compound; symmetry; theory; energy spacing of the two uppermost valence bands [eV]
AgBi5Se8; F-43m; r2SCAN+rVV10; 0.06